First-principles data

K2BaCd2Se4 (C2/m) by DFT-PBEsol => mean distance from the K site to its 14 nearest neighbours 3.826 Å
K2CaMn2Te4 (Cm, No. 8) by DFT-r2SCAN => mean distance from the K site to its 14 nearest neighbours 3.974 Å